First-principles data

At the PBEsol level, C14 TaCo2 (P63/mmc) (+1.5% uniaxial strain along [11-20]) shows a density of states N(E) averaged over approximately EF ± 0.4 eV of 1.431 states/eV per atom, a strain energy of 3.028 meV per atom and a uniaxial tensile stress (negative in compression) of 5.215 GPa.
At the N12 level, Nb10Mo (#12) (under 8 GPa pressure) shows a density of states N(E) averaged over approximately EF ± 0.4 eV of 1.277 states/eV per atom.
According to BEEF-vdW, In3TiSn2O6 (#12) (C2/m-type order, 56% pairs of dissimilar atoms) has a density of states N(E) averaged over approximately EF ± 0.4 eV of 0.189 states/eV per atom.
At the r2SCAN-L level, YbFe2Ge2 (#139) (NSP calculation) shows a density of states N(E) averaged over approximately EF ± 0.4 eV of 1.117 states/eV per atom and a ΔE relative to the FM-initialized calculation of 289.9 meV per Fe atom.
According to r2SCAN, Sc3Sb2Te (P63/mmc) (-1% uniaxial strain along [1-100]) has a density of states N(E) averaged over approximately EF ± 0.4 eV of 0.418 states/eV per atom, a strain energy of 0.767 meV per atom and a uniaxial tensile stress (negative in compression) of -0.883 GPa.
At the r2SCAN level, Fe5Co4Si3 (#44) shows a density of states N(E) averaged over approximately EF ± 0.4 eV of 0.349 states/eV per atom, a spin polarisation near the Fermi level of 19.83 % and a max. atomic spin moment ms of 2.926 Bohr magnetons.
At the LDA level, Ni7PtSn8 (#164) shows a density of states N(E) averaged over approximately EF ± 0.4 eV of 0.465 states/eV per atom.
According to HSE06, IrMn (#123) (+1.5% biaxial strain in (001), no Poisson relaxation) has a density of states N(E) averaged over approximately EF ± 0.4 eV of 0.749 states/eV per atom, a spin polarisation near the Fermi level of -8.38 % and a max. atomic spin moment ms of 3.990 Bohr magnetons.
According to r2SCAN, FePd2 (#62) has a density of states N(E) averaged over approximately EF ± 0.4 eV of 0.685 states/eV per atom, a spin polarisation near the Fermi level of -66.39 % and a max. atomic spin moment ms of 3.392 Bohr magnetons.
According to LDA, Hf3TiSe5Te3 (P3m1) (+2.4% uniaxial strain along [1-100], other dimensions held) has a density of states N(E) averaged over approximately EF ± 0.4 eV of 0.308 states/eV per atom.
According to HSE06, TiCrNi6 (Pmm2) has a density of states N(E) averaged over approximately EF ± 0.4 eV of 0.309 states/eV per atom, a spin polarisation near the Fermi level of -2.92 % and a max. atomic spin moment ms of 3.146 Bohr magnetons.
According to LDA, Mg2ZrTaN4 (Imma) (Imma order with 62% unlike pairs) has a density of states N(E) averaged over approximately EF ± 0.4 eV of 0.138 states/eV per atom.
According to PBEsol, low-temperature monoclinic barium bismuthate (#14) ((001) plane strained biaxially by +2%) has a density of states N(E) averaged over approximately EF ± 0.4 eV of 0.091 states/eV per atom, a strain energy of 8.472 meV per atom and a direction-averaged in-plane stress σip (positive for tension) of 4.294 GPa.
At the HSE12 level, HfNbTaTiC4 (P-1) (-2.4% biaxial strain in the (100) plane) shows a density of states N(E) averaged over approximately EF ± 0.4 eV of 0.210 states/eV per atom.
According to r2SCAN+D3(BJ), MgAs4S8 (P-1) has a density of states N(E) averaged over approximately EF ± 0.4 eV of 0.265 states/eV per atom.
According to r2SCAN, Ti3Ni13 (#187) has a density of states N(E) averaged over approximately EF ± 0.4 eV of 0.819 states/eV per atom, a spin polarisation near the Fermi level of -47.48 % and a max. atomic spin moment ms of 0.883 Bohr magnetons.
According to LAK, NaHg (#221) (under 4 GPa pressure) has a density of states N(E) averaged over approximately EF ± 0.4 eV of 0.367 states/eV per atom.
At the AM05 level, V5W3Pd4 (#107) (I4mm-type order, 33% pairs of dissimilar atoms) shows a density of states N(E) averaged over approximately EF ± 0.4 eV of 0.832 states/eV per atom.
According to HSE06, Cu2Ni2TeO6 (#12) has a density of states N(E) averaged over approximately EF ± 0.4 eV of 0.099 states/eV per atom, a spin polarisation near the Fermi level of 63.34 % and a max. atomic spin moment ms of 1.703 Bohr magnetons.
According to r2SCAN+rVV10, Y3Sc3AsS5 (#8) has a density of states N(E) averaged over approximately EF ± 0.4 eV of 0.443 states/eV per atom.
At the BEEF-vdW level, γ-brass Au9In4 shows a density of states N(E) averaged over approximately EF ± 0.4 eV of 0.261 states/eV per atom.
At the PBEsol level, ScFeSb (#186) (collinear AFM, moments changing sign from one (11-20) plane to the next) shows a density of states N(E) averaged over approximately EF ± 0.4 eV of 0.978 states/eV per atom, a max. atomic spin moment ms of 1.629 Bohr magnetons and a ΔE relative to the FM-initialized calculation of -14.03 meV per Fe atom.
At the HLE17 level, WTiSn2Se8 (#12) (remark: doubtful: the average over energy may be far from the value at the Fermi level itself, and can even change the other way) shows a density of states N(E) averaged over approximately EF ± 0.4 eV of 0.509 states/eV per atom.
At the BLYP level, Nb5WC3N3 (#156) shows a density of states N(E) averaged over approximately EF ± 0.4 eV of 0.389 states/eV per atom.